{"compound": "clean Mo(110) vs. a-Si3N4 bearing 4.3 NH2/nm² and 4.3 NH/nm²", "system": "initial uptake of MoCl5 after the inhibitor butyl(dimethylamino)dimethylsilane (100 Pa; a full layer wherever it stays), precursor at 10 Pa", "method": "transition-state theory on r²SCAN+rVV10 (no better than guessing on published processes)", "remark": "this method missed its lab check on sticking probabilities; first steps on ideal surfaces, not a film's selectivity; one patch of a glass that a learned potential made; the slab has a lower form; this approach missed its lab check on selectivity; uptake on Mo(110) is rough; uptake on Si3N4 may be too high", "log10 of the uptake rate on Mo(110) over that on Si3N4 (250 °C)": 0.0, "log10 of the uptake rate on Mo(110) over that on Si3N4 (400 °C)": 0.1, "log10 of the uptake rate on Mo(110) over that on Si3N4 (550 °C)": 0.5}